First-principles data

According to HSE06+SOC, Al0.9375Ga0.0625As0.6875P0.3125/GaAs on GaAs(001) has a conduction band offset of GaAs with respect to Al0.9375Ga0.0625As0.6875P0.3125 of 0.028 eV, a valence band offset of Al0.9375Ga0.0625As0.6875P0.3125 with respect to GaAs of -0.648 eV, a computed E_g(Al0.9375Ga0.0625As0.6875P0.3125) of 1.924 eV and a computed E_g(GaAs) of 1.304 eV.

At the r²SCAN level, Mg substituting for Ga or In at the In0.5Ga0.5P/GaAs(001) interface (1.56×10¹⁴/cm²) shows an energy for Ga-site substitution in the GaAs interior with respect to the main interfacial site of 0.17 eV, an energy on the Ga site in the eighth atomic layer of GaAs relative to the main interface site of 0.17 eV, a total energy with the impurity replacing Ga in the fourth atomic layer of GaAs minus that with it at the main interface site of 0.14 eV, a relative energy (Ga site in the 2nd atomic layer of GaAs vs. main interface site) of 0.11 eV, an energy with respect to the main interfacial site when replacing indium in the first atomic layer of In0.5Ga0.5P of 0.14 eV and an energy with respect to the main interfacial site when replacing gallium in the first atomic layer of In0.5Ga0.5P of 0.00 eV.

According to r2SCAN+rVV10 with HSE06 band edges, P63/mmc BN(0001) on I-42d CuInS2(101) has a valence band offset of BN with respect to CuInS2 of -1.26 eV and a conduction band offset of BN with respect to CuInS2 of 3.07 eV.

According to r2SCAN+rVV10 with HSE06 band edges, I-42d SiO2(101) on F-43m GaN(110) has a valence band offset of SiO2 with respect to GaN of -1.92 eV and a conduction band offset of SiO2 with respect to GaN of 2.90 eV. In experiments on the interface of GaN with SiO2, the valence band offset is 3.2 eV (GaN's edge is the higher, PEALD SiO2, XPS) and the conduction band offset is 3.6 eV (SiO2's edge is the higher, plasma oxidation of Si, XPS).

According to r2SCAN with HSE06 band edges, a Ga/F-terminated diamond(111) stack (remark: this method failed its lab check) has an electron barrier height of 0.78 eV and a hole barrier height of 4.52 eV.

At the r2SCAN+rVV10 with HSE06 band edges level, the La2O3(0001)/Bi(0001) interface shows an electron barrier height of 2.74 eV.

According to r2SCAN+rVV10 with HSE06 band edges, F-43m GaN(110) on Fdd2 Ba3P4(100) has a valence band offset of GaN with respect to Ba3P4 of -1.62 eV and a conduction band offset of GaN with respect to Ba3P4 of 0.32 eV.

According to r2SCAN+rVV10, I-42d CdSnAs2(100) on P-4m2 AlInAs2(001) [zincblende (100)], lattice match 4 (remark: not checked against measurements) has a valence band offset of CdSnAs2 with respect to AlInAs2 of 0.16 eV and a conduction band offset of CdSnAs2 with respect to AlInAs2 of -0.97 eV.

According to r2SCAN+rVV10 with HSE06 band edges, I-42d CuGaSe2(110) on P-4m2 Si3Ge(112) [diamond structure (110)] (remark: not checked against measurements) has a valence band offset of CuGaSe2 with respect to Si3Ge of -0.57 eV and a conduction band offset of CuGaSe2 with respect to Si3Ge of -0.03 eV.

At the r2SCAN with HSE06 band edges level, Ru2Si on c-BN(001) (remark: this method failed its lab check) shows an electron barrier height of 3.36 eV and a hole barrier height of 2.42 eV.

At the HSE06 level, Sn in place of Si at the interface of NiSi(001) on Si(001) (1.12×10¹⁴ per cm²) (remark: the contact is strongly strained; an idealized interface; the same calculation in r2SCAN failed its lab check) shows an E(Si site, interior of Si) − E(main interface site) of 0.66 eV, a solute energy relative to the main interface site (Si site, third atomic layer on the Si side) of 0.32 eV, an energy on the substitutional site in the first atomic layer of Si relative to the main interface site of 0.00 eV and an energy for Si-site substitution in the NiSi interior with respect to the main interfacial site of 1.10 eV.

At the r²SCAN level, a Tl3Ti/Al2O3 gate stack (remark: a learned potential made the glass; this method failed a lab check: effective work function on HfO₂) shows a metal gate effective work function of 3.900 eV.